Calculated properties

crystal & case & method & remark & log10 k$_{HPL}$ at 100 °C (k in cm³/molecule/s) & log10 k$_{HPL}$ at 200 °C (k in cm³/molecule/s) & log10 k$_{HPL}$ at 300 °C (k in cm³/molecule/s) & log10 k$_{HPL}$ at 400 °C (k in cm³/molecule/s) \\
\hline
ligand redistribution SiH$_{2}$I$_{2}$(g) + In(CH$_{3}$)$_{3}$(g) → SiHI$_{2}$CH$_{3}$(g) + InH(CH$_{3}$)$_{2}$(g) & - & transition-state theory with Eckart tunneling on PW6B95-D3(BJ)//ωB97X-D3(BJ) & not checked against measurements; part of the path wasn't followed, so the barrier may be higher & -25.8 & -23.8 & -22.4 & -21.4 \\
the gas-phase abstraction Al(C2H5)3 + CF3 → Al(C2H4)(C2H5)2 + CHF3 & - & transition-state theory with Eckart tunneling on PBE0-D3(BJ)//ωB97X-D3(BJ) & - & -15.8 & -15.6 & -15.4 & -15.2 \\
vapor-phase abstraction reaction of AlH(CH$_{3}$)$_{2}$ with oxygen atoms producing AlH(CH$_{2}$)(CH$_{3}$) and OH & - & transition-state theory with Eckart tunneling on CCSD(T)//ωB97X-D3(BJ) & this method's rates of abstraction were about tenfold off measurements; in ωB97M-V at 300 °C it's limited by collisions, so only an upper bound; overstated, as the saddle lies below the reactants; the pair may be trapped as a complex & -9.2 & -9.2 & -9.1 & -9.1 \\
gas-phase abstraction W((CH3)3CN)2(N(CH3)2)2 + H → W((CH3)3CN)2(CH3NCH2)(N(CH3)2) + H2 & - & transition-state theory with Eckart tunneling on ωB97M-V//ωB97X-D3(BJ) & not checked against measurements & -12.6 & -12.1 & -11.8 & -11.6 \\
vapor-phase conversion of NbBr₅ to Nb(CH₃N(CH₃)NH)Br₄ by protonolysis with (CH₃)₂NNH₂ (byproduct HBr) & - & transition-state theory with Eckart tunneling on ωB97M-V//ωB97X-D3(BJ) & this method missed its lab check on rates; overstated, as the saddle lies below the reactants & -13.8 & -14.2 & -14.4 & -14.5 \\
TaCl$_{5}$ + CH$_{3}$C(O)OH → Ta(CH$_{3}$C(O)O)Cl$_{4}$ + HCl (protonolysis, gas phase) & - & transition-state theory with Eckart tunneling on ωB97M-V//ωB97X-D3(BJ) & this method missed its lab check on rates; part of the path wasn't followed, so the barrier may be higher; overstated, as the saddle lies below the reactants & -12.8 & -13.0 & -13.1 & -13.1 \\
the gas-phase protolysis BBr2I + HI → BBrI2 + HBr & - & transition-state theory with Eckart tunneling on PBE0-D3(BJ)//ωB97X-D3(BJ) & the same calculation in ωB97M-V missed its lab check on rates & -23.1 & -21.1 & -19.6 & -18.6 \\
gas-phase ligand exchange Ti(N(CH$_{3}$)$_{2}$)4 + SiH$_{2}$I$_{2}$ → Ti(N(CH$_{3}$)$_{2}$)3I + SiH$_{2}$IN(CH$_{3}$)$_{2}$ & - & transition-state theory with Eckart tunneling on ωB97M-V//ωB97X-D3(BJ) & not checked against measurements; part of the path wasn't followed, so the barrier may be higher; overstated, as the saddle lies below the reactants & -16.8 & -16.9 & -16.9 & -16.9 \\
ligand redistribution ScBr$_{3}$(g) + SiH$_{2}$Cl$_{2}$(g) → ScHBr$_{2}$(g) + SiHBrCl$_{2}$(g) & - & transition-state theory with Eckart tunneling on CCSD(T)//ωB97X-D3(BJ) & not checked against measurements; in ωB97M-V at 300 °C it's limited by the products' separation, so only an upper bound; its basis overbinds saddles with such heavy atoms, so the barrier is probably too low & -28.3 & -24.0 & -21.2 & -19.3 \\
gas-phase proton-transfer reaction NbHCl$_{4}$ + H$_{2}$ → NbH$_{2}$Cl$_{3}$ + HCl & - & transition-state theory with Eckart tunneling on PBE0-D3(BJ)//ωB97X-D3(BJ) & the same calculation in ωB97M-V missed its lab check on rates & -28.4 & -24.9 & -22.6 & -21.0 \\
gas-phase proton-transfer reaction SnCl$_{2}$ + CH$_{3}$SH → Sn(CH$_{3}$S)Cl + HCl & - & transition-state theory with Eckart tunneling on r²SCAN-D4//ωB97X-D3(BJ) & the same calculation in ωB97M-V missed its lab check on rates & -14.8 & -14.4 & -14.3 & -14.2 \\
formation of AlCl₂ and GeH₃Cl from AlCl₃ and GeH₃ via gas-phase abstraction & - & transition-state theory with Eckart tunneling on CCSD(T)//ωB97X-D3(BJ) & this method's rates of abstraction were about tenfold off measurements; its basis overbinds saddles with such heavy atoms, so the barrier is probably too low & -25.1 & -22.4 & -20.7 & -19.4 \\
gas-phase CH$_{3}$OH activation by Ru(CH$_{2}$CHCHCH$_{2}$)(CO)$_{2}$ through oxidative addition to yield RuH(CH$_{2}$CHCHCH$_{2}$)(CH$_{3}$O)(CO)$_{2}$ & - & transition-state theory with Eckart tunneling on ωB97M-V//ωB97X-D3(BJ) & this method missed its lab check on rates; part of the path wasn't followed, so the barrier may be higher; may be far slower at low pressure & -26.8 & -24.3 & -22.7 & -21.5 \\
gas-phase proton-transfer reaction Hf(NH$_{2}$)Cl$_{3}$ + NH$_{3}$ → Hf(NH$_{2}$)$_{2}$Cl$_{2}$ + HCl & - & transition-state theory with Eckart tunneling on CCSD(T)//ωB97X-D3(BJ) & the same calculation in ωB97M-V missed its lab check on rates; its basis overbinds saddles with such heavy atoms, so the barrier is probably too low & -24.6 & -22.2 & -20.6 & -19.4 \\
the gas-phase oxidative addition Rh(acac)(cod) + SiH2Cl2 → Rh(SiH2Cl)(acac)(cod)Cl & acac: acetylacetonate, cod: 1,5-cyclooctadiene & transition-state theory with Eckart tunneling on ωB97M-V//ωB97X-D3(BJ) & this method missed its lab check on rates; a lower saddle may exist; may be far slower at low pressure & -24.8 & -22.9 & -21.6 & -20.7 \\
gas-phase proton-transfer reaction CoCl$_{2}$ + HCOOH → Co(HCOO)Cl + HCl & - & transition-state theory with Eckart tunneling on ωB97M-V//ωB97X-D3(BJ) & this method missed its lab check on rates; overstated, as the saddle lies below the reactants & -10.9 & -11.3 & -11.6 & -11.7 \\